Relaxed structures from a DFT study of these cases:
- C on Si's site with added H near the interface of nitrided SiO2 on the polar faces of 4H-SiC
- C on Si's site near the interface of nitrided SiO2 on the polar faces of 4H-SiC

They can include metastable forms and reference structures, such as a clean host or a free molecule. Learned potentials proposed many of the starting structures, and made any amorphous part.

A periodic cell (C84H4N13O62Si121, net moment 1 μB), relaxed in r2SCAN:
284
Lattice="11.0972 0 0 -0.4268 11.089 0 -0.4669 -0.38 26.8402" pbc="T T T"
C 7.98 0.688 0.552
C 2.023 2.043 0.717
C 3.282 7.272 0.694
C 0.203 7.929 0.69
C 10.126 2.924 0.804
C 6.335 6.496 0.762
N 5.001 1.361 0.932
C 1.212 5.04 0.869
N 8.365 8.767 0.888
N 5.399 9.55 0.872
N 2.444 10.233 0.944
N 10.537 10.954 0.901
N 7.093 3.591 0.986
N 4.191 4.266 0.979
N 9.245 5.805 1.014
Si 9.724 1.119 1.315
Si 5.022 7.836 1.284
Si 1.99 8.532 1.331
Si 10.037 9.27 1.295
Si 7.097 9.991 1.258
Si 1.571 0.307 1.363
Si 6.675 1.887 1.365
Si 3.754 2.571 1.369
Si 0.761 3.314 1.432
Si 8.775 4.118 1.445
Si 5.838 4.757 1.449
Si 2.942 5.497 1.429
Si 8.042 7.057 1.408
Si 4.133 10.742 1.367
Si -0.163 6.229 1.473
C 9.678 1.118 3.221
C 4.989 7.756 3.201
C 1.99 8.474 3.224
C 10.115 9.216 3.204
C 7.122 10.013 3.188
C 1.57 0.357 3.253
C 6.7 1.843 3.258
C 3.705 2.573 3.266
C 0.745 3.313 3.299
C 8.833 4.069 3.315
C 5.851 4.806 3.317
C 2.881 5.545 3.296
C -0.123 6.261 3.326
C 7.973 7.036 3.283
C 4.134 10.718 3.256
Si 8.832 10.469 3.847
Si 6.269 0.124 3.885
Si 3.277 0.854 3.9
Si 0.297 1.587 3.894
Si 8.399 2.335 3.901
Si 5.409 3.07 3.922
Si 2.451 3.812 3.917
Si 10.553 4.533 3.944
Si 7.554 5.307 3.932
Si 4.581 6.047 3.91
Si 1.588 6.766 3.907
Si 9.684 7.514 3.905
Si 6.695 8.281 3.862
Si 3.704 8.989 3.864
Si 0.713 9.708 3.859
C 0.712 9.688 5.742
C 6.266 0.126 5.785
C 3.269 0.858 5.799
C 0.302 1.586 5.791
C 8.4 2.334 5.795
C 5.398 3.075 5.827
C 2.449 3.829 5.797
C 10.568 4.531 5.838
C 7.558 5.3 5.813
C 4.583 6.054 5.797
C 1.587 6.768 5.795
C 9.682 7.506 5.79
C 6.694 8.27 5.771
C 3.705 8.992 5.773
C 8.832 10.464 5.754
Si 1.56 0.308 6.37
Si 9.685 1.097 6.396
Si 6.688 1.848 6.427
Si 8.842 4.061 6.419
Si 5.848 4.811 6.43
Si 2.881 5.557 6.418
Si -0.125 6.282 6.414
Si 7.974 7.03 6.419
Si 4.993 7.777 6.417
Si 2.002 8.488 6.412
Si 10.106 9.228 6.4
Si 7.123 9.989 6.404
Si 4.13 10.721 6.412
Si 3.675 2.587 6.456
Si 0.779 3.3 6.452
C 1.518 0.153 8.21
C 9.685 1.101 8.274
C 6.659 1.871 8.315
C 8.871 4.067 8.29
C 5.861 4.823 8.315
C 2.898 5.582 8.295
C -0.13 6.3 8.289
C 7.977 7.03 8.312
C 4.998 7.787 8.31
C 2.006 8.474 8.31
C 10.088 9.22 8.294
C 7.121 9.998 8.299
C 4.12 10.732 8.307
C 3.579 2.649 8.376
C 0.912 3.308 8.373
H 1.773 1.171 8.537
Si 7.966 0.639 8.934
Si 10.163 2.814 8.889
Si 7.144 3.591 8.941
Si 1.195 5.127 8.906
Si 9.275 5.799 8.935
Si 6.274 6.552 8.946
Si 0.287 8.014 8.945
Si 8.396 8.759 8.935
Si 5.415 9.509 8.943
Si 2.424 10.187 8.929
Si 10.512 10.935 8.912
Si 4.922 1.383 8.957
Si 4.152 4.363 8.964
Si 3.298 7.284 8.953
C 2.177 2.623 9.058
C 2.067 2.238 10.554
C 10.09 2.856 10.728
C -0.117 -0.073 10.811
C 7.984 0.654 10.83
C 4.98 1.391 10.841
C 7.14 3.617 10.834
C 1.169 5.162 10.762
C 9.275 5.819 10.838
C 6.282 6.571 10.842
C 8.415 8.799 10.83
C 5.414 9.508 10.843
C 2.426 10.253 10.835
C 4.166 4.38 10.864
C 3.284 7.301 10.863
C 0.278 8.046 10.855
Si 0.73 3.394 11.136
Si 1.598 0.455 11.385
Si 9.709 1.164 11.433
Si 6.696 1.893 11.441
Si 3.71 2.657 11.443
Si 8.866 4.083 11.44
Si 7.995 7.07 11.44
Si 5.877 4.854 11.486
Si 2.851 5.577 11.501
Si -0.12 6.312 11.493
Si 4.99 7.776 11.495
Si 1.983 8.525 11.481
Si 10.12 9.308 11.469
Si 7.119 10.019 11.453
Si 4.137 10.748 11.455
C 0.754 3.345 12.86
C 9.728 1.192 13.332
C 6.684 1.906 13.31
C 8.003 7.081 13.305
C 7.111 10.031 13.341
C 4.137 10.736 13.342
C 1.601 0.459 13.429
C 3.686 2.64 13.352
C 8.908 4.071 13.36
C 5.913 4.858 13.401
C 2.831 5.533 13.437
C -0.123 6.278 13.446
C 4.972 7.748 13.419
C 1.972 8.515 13.365
C 10.114 9.339 13.378
Si 6.254 0.181 13.943
Si 0.366 1.86 13.876
Si 8.409 2.379 13.927
Si 2.219 3.763 13.888
Si -0.364 4.402 13.89
Si 7.671 5.355 13.931
Si 3.687 9.011 13.927
Si 8.805 10.577 13.945
Si 3.334 0.916 13.979
Si 5.424 3.152 13.985
Si 9.681 7.61 13.958
Si 6.703 8.287 13.976
Si 0.723 9.781 14.042
Si 4.558 5.99 14.064
Si 1.571 6.764 14.085
C 0.74 3.32 15.182
O 7.964 5.48 15.546
H 6.715 8.281 15.457
O 3.627 0.993 15.61
O 8.384 2.209 15.568
O 3.491 8.981 15.551
O 8.549 10.759 15.581
N 6.293 0.428 15.689
N 5.364 3.123 15.747
O 4.556 5.706 15.706
N 9.508 7.812 15.669
N 0.737 9.477 15.801
N 1.639 6.841 15.864
Si 7.915 0.772 16.196
Si 5.043 1.482 16.286
H 0.719 3.295 16.271
Si 2.134 8.488 16.29
Si 8.997 6.355 16.435
Si 5.015 4.515 16.735
O 10.371 5.483 16.701
Si -0.618 8.82 16.69
Si 0.62 6.301 17.178
O 6.139 5.183 17.708
O 0.037 7.731 17.719
O 7.907 0.881 17.776
O 3.925 3.952 17.842
O 8.233 6.799 17.759
O 2.585 8.485 17.82
O 9.763 9.731 17.822
O 4.888 1.528 17.903
Si 6.885 6.361 18.523
O 1.167 5.694 18.603
O 5.959 7.682 18.692
O 0.289 0.676 18.837
Si 3.999 2.607 18.76
O 2.513 2.022 18.991
Si 10.014 10.496 19.22
Si 7.621 0.396 19.282
O 6.032 10.347 19.332
Si 2.469 8.884 19.367
O 2.088 10.455 19.41
Si 1.723 0.769 19.592
Si 5.539 8.842 19.745
O 9.006 -0.222 19.795
O 7.443 5.812 19.931
Si 0.687 6.398 20.026
O 3.949 8.783 19.996
O 7.41 1.745 20.143
O 10.145 6.227 20.117
O 1.432 7.86 20.094
O 4.644 2.811 20.219
O -0.377 9.824 20.556
Si 8.81 5.527 20.752
O 8.932 3.898 20.872
O 6.227 8.445 21.146
O 1.401 0.886 21.191
Si 7.923 2.714 21.349
O 1.197 5.666 21.385
Si 5.135 2.614 21.744
Si 0.204 10.679 21.833
O 6.552 3.385 21.919
O 5.443 1.07 22.154
O 8.569 6.145 22.217
O 7.59 10.423 22.16
O 8.656 1.833 22.501
Si 6.602 9.202 22.507
O 10.519 0.029 22.786
O 3.984 3.109 22.751
O 1.263 9.904 22.789
Si 8.965 0.323 23.006
Si 1.293 5.777 22.991
O 5.305 9.804 23.253
O 2.348 6.914 23.444
Si 5.276 0.234 23.532
O 1.83 4.364 23.532
Si 7.726 6.607 23.494
O 7.332 8.16 23.459
O 6.394 5.7 23.667
O -0.1 6.114 23.73
O 3.714 0.224 23.862
Si 3.179 3.653 24.032
Si 2.035 10.352 24.151
O 8.61 0.003 24.572
O 4.59 7.31 24.702
O 6.13 0.862 24.781
O 4.192 4.673 24.776
Si 5.293 5.851 24.831
O 8.634 6.523 24.808
Si 2.992 7.517 24.79
O 2.574 9.053 24.924
O 1.503 0.121 25.121
O 2.638 2.529 25.066
Si 10.124 6.036 25.092
O -0.062 2.144 25.212
O 8.261 2.357 25.355
Si 7.591 0.856 25.518
O 9.977 4.455 25.461
Si 1.419 1.641 25.68
Si 9.728 2.898 25.826
O 2.523 6.691 26.116
O -0.29 7.125 26.12
O 6.124 5.839 26.212
H 0.788 4.665 26.619

A periodic cell (C84H4N13O62Si121, net moment 1 μB), relaxed in r2SCAN:
284
Lattice="11.0972 0 0 -0.4268 11.089 0 -0.4669 -0.38 26.8402" pbc="T T T"
C 7.974 0.714 0.551
C 2.014 2.071 0.718
C 3.273 7.301 0.704
C 0.197 7.963 0.688
C 10.116 2.952 0.799
C 6.328 6.524 0.764
N 4.992 1.388 0.93
C 1.202 5.071 0.867
N 8.365 8.799 0.897
N 5.394 9.577 0.873
N 2.438 10.262 0.948
N 10.532 10.985 0.904
N 7.077 3.618 0.973
N 4.178 4.295 0.98
N 9.237 5.837 1.006
Si 9.717 1.149 1.314
Si 5.015 7.863 1.287
Si 1.98 8.566 1.341
Si 10.037 9.303 1.304
Si 7.093 10.02 1.261
Si 1.565 0.337 1.367
Si 6.665 1.915 1.359
Si 3.744 2.599 1.369
Si 0.751 3.345 1.429
Si 8.759 4.148 1.429
Si 5.826 4.784 1.446
Si 2.93 5.526 1.434
Si 8.037 7.088 1.41
Si 4.127 10.769 1.369
Si -0.171 6.266 1.464
C 9.671 1.149 3.22
C 4.982 7.782 3.203
C 1.978 8.515 3.242
C 10.119 9.258 3.223
C 7.118 10.041 3.191
C 1.568 0.394 3.257
C 6.692 1.87 3.254
C 3.696 2.6 3.266
C 0.729 3.35 3.297
C 8.809 4.101 3.293
C 5.836 4.832 3.315
C 2.867 5.575 3.302
C -0.133 6.31 3.312
C 7.968 7.069 3.284
C 4.131 10.744 3.256
Si 6.266 0.15 3.884
Si 3.276 0.88 3.899
Si 0.29 1.618 3.891
Si 8.392 2.367 3.892
Si 5.4 3.094 3.923
Si 2.44 3.838 3.919
Si 10.521 4.586 3.906
Si 7.537 5.34 3.925
Si 4.568 6.073 3.911
Si 1.577 6.801 3.911
Si 9.677 7.558 3.909
Si 6.687 8.309 3.863
Si 3.7 9.016 3.869
Si 0.715 9.764 3.897
Si 8.827 10.502 3.852
C 6.27 0.144 5.784
C 3.289 0.874 5.791
C 0.297 1.619 5.786
C 8.395 2.362 5.786
C 5.393 3.089 5.829
C 2.436 3.837 5.806
C 10.519 4.598 5.766
C 7.528 5.337 5.807
C 4.562 6.07 5.798
C 1.576 6.807 5.801
C 9.675 7.567 5.797
C 6.684 8.293 5.772
C 3.705 9.009 5.776
C 0.73 9.776 5.814
C 8.829 10.498 5.758
Si 9.682 1.126 6.396
Si 6.692 1.862 6.425
Si 0.721 3.35 6.371
Si 8.802 4.098 6.399
Si 5.821 4.824 6.433
Si 2.86 5.571 6.419
Si -0.143 6.336 6.404
Si 7.966 7.063 6.418
Si 4.986 7.789 6.418
Si 2.005 8.529 6.431
Si 10.117 9.29 6.423
Si 7.124 10.008 6.407
Si 4.142 10.728 6.416
Si 1.6 0.423 6.452
Si 3.676 2.579 6.465
H -0.265 4.311 7.847
C 0.477 3.592 8.188
C 9.686 1.115 8.275
C 6.698 1.857 8.311
C 8.762 4.104 8.284
C 5.787 4.795 8.319
C 2.87 5.568 8.297
C -0.149 6.376 8.293
C 7.968 7.06 8.312
C 4.992 7.774 8.311
C 2.012 8.522 8.326
C 10.145 9.325 8.315
C 7.133 9.997 8.302
C 4.161 10.707 8.31
C 1.697 0.512 8.375
C 3.592 2.484 8.383
Si 7.986 0.627 8.938
Si 10.021 2.834 8.881
Si 7.088 3.594 8.936
Si 1.167 5.17 8.907
Si 9.247 5.828 8.936
Si 6.253 6.534 8.947
Si 8.426 8.795 8.943
Si 5.434 9.484 8.948
Si -0.068 -0.031 8.958
Si 4.998 1.335 8.953
Si 4.075 4.279 8.971
Si 3.293 7.283 8.96
Si 0.292 8.068 8.953
Si 2.463 10.239 8.969
C 2.409 1.721 9.061
C 2.109 2.016 10.538
C 10.082 2.827 10.711
C 1.176 5.115 10.748
C 8 0.625 10.835
C 5.017 1.346 10.84
C 7.136 3.59 10.83
C 9.276 5.801 10.833
C 6.281 6.537 10.842
C 8.427 8.778 10.837
C -0.095 -0.091 10.853
C 4.146 4.319 10.868
C 3.291 7.263 10.867
C 0.29 8.024 10.861
C 5.429 9.473 10.85
C 2.447 10.21 10.872
Si 0.772 3.299 11.025
Si 9.717 1.14 11.443
Si 6.714 1.864 11.447
Si 3.723 2.578 11.438
Si 8.868 4.06 11.428
Si 7.997 7.045 11.438
Si 1.617 0.382 11.479
Si 5.868 4.814 11.481
Si 2.852 5.536 11.495
Si -0.113 6.278 11.48
Si 4.996 7.744 11.499
Si 1.997 8.486 11.495
Si 10.13 9.282 11.481
Si 7.132 9.993 11.462
Si 4.158 10.712 11.473
C 0.797 3.268 12.776
C 9.741 1.159 13.336
C 6.703 1.873 13.316
C 8.922 4.037 13.341
C 8.011 7.048 13.304
C 3.705 2.587 13.351
C 5.919 4.82 13.395
C 2.84 5.49 13.427
C -0.109 6.235 13.428
C 4.983 7.711 13.421
C 1.983 8.47 13.38
C 10.127 9.301 13.391
C 7.126 9.999 13.351
C 4.156 10.697 13.363
C 1.616 0.4 13.476
Si 2.235 3.713 13.844
Si -0.336 4.351 13.819
Si 0.384 1.82 13.853
Si 8.427 2.35 13.928
Si 7.683 5.317 13.922
Si 3.699 8.97 13.939
Si 6.272 0.15 13.956
Si 3.352 0.873 14.004
Si 5.438 3.115 13.985
Si 9.692 7.567 13.957
Si 6.713 8.252 13.98
Si 8.82 10.544 13.954
Si 4.566 5.952 14.058
Si 1.581 6.715 14.086
Si 0.734 9.73 14.07
C 0.751 3.292 15.118
O 7.972 5.434 15.538
H 6.726 8.245 15.461
O 3.649 0.962 15.631
O 8.406 2.19 15.569
O 3.502 8.933 15.564
O 8.568 10.736 15.59
N 6.315 0.406 15.701
N 5.378 3.097 15.748
O 4.562 5.678 15.7
N 9.523 7.76 15.67
N 0.748 9.422 15.822
N 1.644 6.786 15.867
Si 7.938 0.755 16.201
H 0.714 3.286 16.206
Si 5.066 1.459 16.297
Si 2.144 8.43 16.298
Si 9.006 6.301 16.432
Si 5.019 4.49 16.732
O 10.378 5.428 16.706
Si -0.612 8.767 16.702
Si 0.625 6.247 17.185
O 6.133 5.164 17.713
O 0.04 7.676 17.728
O 7.931 0.874 17.781
O 3.92 3.928 17.83
O 8.239 6.756 17.752
O 2.598 8.417 17.828
O 9.765 9.679 17.831
O 4.912 1.516 17.915
Si 6.886 6.343 18.521
O 1.169 5.652 18.617
O 5.971 7.674 18.684
O 0.286 0.641 18.825
Si 3.999 2.588 18.755
O 2.517 1.985 18.966
Si 10.014 10.462 19.22
Si 7.628 0.383 19.282
O 6.032 10.34 19.32
Si 2.476 8.851 19.364
O 2.083 10.419 19.38
Si 1.725 0.735 19.571
Si 5.546 8.834 19.737
O 9.006 -0.252 19.795
O 7.439 5.809 19.935
Si 0.686 6.375 20.031
O 3.957 8.769 19.995
O 7.415 1.731 20.146
O 10.144 6.216 20.121
O 1.437 7.835 20.098
O 4.624 2.81 20.22
O -0.375 9.802 20.562
Si 8.806 5.521 20.755
O 8.927 3.893 20.87
O 6.238 8.447 21.139
O 1.413 0.862 21.171
Si 7.917 2.71 21.347
O 1.193 5.654 21.397
Si 5.123 2.621 21.743
Si 0.205 10.671 21.83
O 6.545 3.387 21.906
O 5.43 1.077 22.152
O 8.565 6.14 22.221
O 7.585 10.433 22.165
O 8.649 1.84 22.507
Si 6.599 9.208 22.502
O 10.518 0.042 22.773
O 3.98 3.127 22.754
O 1.257 9.906 22.8
Si 8.965 0.331 23.007
Si 1.289 5.786 23.001
O 5.295 9.808 23.24
O 2.342 6.926 23.45
Si 5.271 0.238 23.529
Si 7.721 6.613 23.493
O 7.327 8.167 23.455
O 1.825 4.377 23.554
O 6.387 5.709 23.671
O -0.104 6.134 23.734
O 3.71 0.231 23.867
Si 3.179 3.666 24.04
Si 2.028 10.363 24.159
O 8.618 0.016 24.576
O 4.582 7.323 24.705
O 6.133 0.865 24.773
O 4.192 4.685 24.785
Si 5.289 5.866 24.836
O 8.627 6.54 24.809
Si 2.984 7.53 24.797
O 2.566 9.066 24.935
O 1.496 0.138 25.125
O 2.642 2.537 25.069
Si 10.118 6.06 25.095
O -0.064 2.166 25.209
O 8.258 2.374 25.348
Si 7.591 0.871 25.514
O 9.973 4.477 25.461
Si 1.414 1.659 25.681
Si 9.723 2.919 25.82
O 2.513 6.712 26.127
O -0.3 7.16 26.117
O 6.121 5.865 26.215
H 0.783 4.696 26.617

A periodic cell (C84H4N13O62Si121, charge -1), relaxed in r2SCAN:
284
Lattice="11.0972 0 0 -0.4268 11.089 0 -0.4669 -0.38 26.8402" pbc="T T T"
C 8.004 0.706 0.545
C 2.045 2.066 0.721
C 3.302 7.297 0.707
C 0.224 7.953 0.702
C 10.148 2.945 0.805
C 6.357 6.528 0.757
N 5.023 1.386 0.926
C 1.232 5.064 0.874
N 8.396 8.795 0.895
N 5.422 9.575 0.872
N 2.467 10.257 0.948
N 10.564 10.976 0.906
N 7.116 3.618 0.972
N 4.211 4.294 0.974
N 9.27 5.831 1.011
Si 9.748 1.139 1.32
Si 5.044 7.863 1.295
Si 10.066 9.296 1.315
Si 7.121 10.014 1.266
Si 1.596 0.331 1.378
Si 6.701 1.91 1.356
Si 3.777 2.598 1.376
Si 0.783 3.338 1.441
Si 8.797 4.143 1.445
Si 5.862 4.789 1.438
Si 2.961 5.521 1.441
Si 8.068 7.084 1.413
Si 2.01 8.56 1.35
Si 4.156 10.768 1.376
Si -0.14 6.253 1.485
C 9.704 1.138 3.219
C 6.736 1.861 3.235
C 5.009 7.783 3.205
C 2.006 8.509 3.245
C 10.148 9.247 3.227
C 7.146 10.036 3.191
C 1.599 0.39 3.262
C 3.736 2.603 3.265
C 0.768 3.337 3.303
C 8.857 4.095 3.308
C 5.88 4.846 3.293
C 2.899 5.57 3.305
C -0.1 6.288 3.333
C 8.001 7.067 3.283
C 4.158 10.745 3.259
Si 6.293 0.15 3.887
Si 3.306 0.886 3.917
Si 0.32 1.61 3.902
Si 8.428 2.358 3.897
Si 5.461 3.103 3.891
Si 2.475 3.832 3.939
Si 7.58 5.337 3.928
Si 4.601 6.07 3.914
Si 1.61 6.796 3.926
Si 9.711 7.544 3.92
Si 6.716 8.304 3.869
Si 3.726 9.018 3.878
Si 0.742 9.759 3.904
Si 8.854 10.492 3.859
Si 10.576 4.558 3.951
C 5.485 3.113 5.749
C 6.29 0.147 5.784
C 3.306 0.899 5.807
C 0.308 1.608 5.784
C 8.437 2.354 5.782
C 2.469 3.832 5.818
C 10.585 4.555 5.837
C 7.588 5.336 5.8
C 4.597 6.069 5.796
C 1.604 6.804 5.81
C 9.713 7.539 5.802
C 6.709 8.287 5.773
C 3.724 9.016 5.779
C 0.745 9.77 5.811
C 8.847 10.48 5.76
Si 9.7 1.109 6.406
Si 6.731 1.873 6.418
Si 3.796 2.629 6.442
Si 8.854 4.085 6.416
Si 5.881 4.834 6.422
Si 2.89 5.565 6.427
Si -0.105 6.297 6.427
Si 7.999 7.057 6.423
Si 5.003 7.791 6.421
Si 2.019 8.533 6.436
Si 10.132 9.264 6.425
Si 7.135 10.004 6.412
Si 4.148 10.748 6.423
Si 1.597 0.422 6.46
Si 0.772 3.298 6.468
C 4.014 2.704 8.217
C 9.677 1.081 8.279
C 6.763 1.855 8.301
C 8.828 4.09 8.283
C 5.895 4.88 8.304
C 2.884 5.568 8.297
C -0.109 6.271 8.3
C 8.001 7.058 8.314
C 4.992 7.791 8.31
C 1.999 8.558 8.33
C 10.116 9.246 8.312
C 7.123 9.99 8.304
C 4.137 10.752 8.31
C 1.51 0.487 8.372
C 0.728 3.179 8.376
H 2.609 2.268 8.634
Si -0.146 -0.117 8.949
Si 7.991 0.621 8.93
Si 5.031 1.409 8.903
Si 10.06 2.812 8.88
Si 7.129 3.602 8.923
Si 4.196 4.339 8.912
Si 1.19 5.02 8.906
Si 9.274 5.799 8.933
Si 6.29 6.572 8.938
Si 8.411 8.773 8.941
Si 5.406 9.511 8.941
C 1.61 1.951 9.011
Si 3.28 7.296 8.953
Si 0.296 8.012 8.954
Si 2.408 10.318 8.966
C 1.89 2.043 10.585
C 10.029 2.83 10.729
C 7.962 0.628 10.833
C 4.978 1.365 10.804
C 7.111 3.602 10.825
C 4.131 4.341 10.829
C 1.148 5.098 10.762
C 9.255 5.799 10.839
C 6.261 6.552 10.838
C 8.392 8.774 10.839
C 5.392 9.488 10.844
C -0.16 -0.116 10.85
C 3.261 7.278 10.862
C 0.263 8.017 10.865
C 2.397 10.246 10.873
Si 0.678 3.323 11.132
Si 3.637 2.588 11.319
Si 9.673 1.137 11.444
Si 6.669 1.875 11.427
Si 8.829 4.063 11.438
Si 7.971 7.045 11.439
Si 4.12 10.739 11.446
Si 1.532 0.4 11.476
Si 5.837 4.824 11.463
Si 2.832 5.537 11.474
Si -0.134 6.273 11.484
Si 4.968 7.756 11.485
Si 1.967 8.505 11.482
Si 10.09 9.271 11.481
Si 7.096 9.999 11.452
C 0.708 3.315 12.86
C 9.694 1.168 13.348
C 6.655 1.884 13.302
C 3.639 2.598 13.29
C 7.976 7.055 13.309
C 7.085 10.007 13.345
C 4.112 10.714 13.342
C 8.875 4.05 13.362
C 5.878 4.833 13.385
C 2.806 5.501 13.422
C -0.147 6.249 13.446
C 4.946 7.725 13.414
C 1.946 8.487 13.374
C 10.086 9.306 13.396
C 1.557 0.416 13.48
Si 6.226 0.161 13.935
Si 0.331 1.835 13.896
Si 8.374 2.359 13.927
Si 5.374 3.124 13.943
Si 2.191 3.727 13.857
Si -0.394 4.376 13.89
Si 7.636 5.326 13.927
Si 3.663 8.989 13.923
Si 3.3 0.892 13.969
Si 4.53 5.966 14.045
Si 9.655 7.577 13.96
Si 6.675 8.262 13.972
Si 8.777 10.55 13.951
Si 1.549 6.73 14.077
Si 0.693 9.745 14.064
C 0.719 3.299 15.184
O 7.932 5.45 15.547
H 6.688 8.255 15.455
O 3.6 0.982 15.602
O 8.35 2.193 15.572
O 3.471 8.951 15.553
O 8.52 10.734 15.592
N 6.265 0.412 15.686
N 5.317 3.11 15.718
O 4.538 5.7 15.696
N 9.49 7.771 15.678
N 0.716 9.434 15.823
N 1.617 6.801 15.866
Si 7.886 0.753 16.19
Si 5.017 1.471 16.267
H 0.709 3.279 16.273
Si 2.117 8.446 16.288
Si 8.972 6.315 16.434
Si 4.988 4.5 16.712
O 10.344 5.443 16.717
Si -0.637 8.775 16.7
Si 0.599 6.261 17.178
O 6.108 5.16 17.707
O 0.017 7.687 17.733
O 7.885 0.862 17.773
O 3.9 3.942 17.83
O 8.212 6.764 17.762
O 2.574 8.443 17.821
O 9.743 9.687 17.836
O 4.876 1.522 17.89
Si 6.861 6.332 18.521
O 1.153 5.662 18.61
Si 3.983 2.597 18.742
O 5.945 7.661 18.703
O 0.279 0.647 18.82
O 2.499 2.002 18.972
Si 10.002 10.473 19.217
Si 7.609 0.382 19.277
O 6.023 10.329 19.34
Si 2.458 8.86 19.359
O 2.077 10.432 19.396
Si 1.714 0.748 19.571
Si 5.526 8.825 19.75
O 8.999 -0.226 19.792
O 7.422 5.792 19.934
Si 0.673 6.381 20.023
O 3.936 8.768 19.997
O 7.395 1.733 20.138
O 10.131 6.214 20.114
O 1.419 7.844 20.095
O 4.622 2.799 20.209
O -0.386 9.816 20.562
Si 8.795 5.516 20.748
O 8.923 3.887 20.866
O 1.397 0.879 21.17
O 6.21 8.436 21.156
Si 7.908 2.706 21.339
O 1.181 5.663 21.392
Si 5.12 2.616 21.732
Si 0.202 10.681 21.829
O 6.539 3.389 21.898
O 5.439 1.077 22.154
O 8.568 6.138 22.214
O 7.597 10.413 22.151
O 8.637 1.829 22.493
Si 6.602 9.201 22.509
O 3.977 3.123 22.741
O 10.519 0.045 22.777
O 1.264 9.919 22.791
Si 8.961 0.322 22.999
Si 1.288 5.788 22.997
O 5.316 9.817 23.26
O 2.341 6.927 23.445
Si 5.286 0.247 23.538
O 1.832 4.378 23.542
Si 7.734 6.606 23.495
O 7.338 8.16 23.456
O 6.401 5.701 23.664
O -0.101 6.13 23.738
O 3.723 0.234 23.864
Si 3.185 3.666 24.033
Si 2.039 10.367 24.153
O 8.611 0.001 24.563
O 4.59 7.321 24.668
O 6.146 0.881 24.776
O 4.204 4.684 24.77
Si 5.299 5.868 24.826
O 8.641 6.532 24.809
Si 2.994 7.529 24.79
O 2.578 9.066 24.919
O 1.511 0.138 25.122
O 2.655 2.537 25.062
Si 10.131 6.053 25.108
O -0.041 2.163 25.211
O 8.289 2.361 25.346
Si 7.609 0.865 25.52
O 9.99 4.468 25.462
Si 1.435 1.657 25.69
Si 9.748 2.911 25.832
O 2.543 6.715 26.125
O -0.282 7.149 26.127
O 6.134 5.886 26.2
H 0.809 4.691 26.624
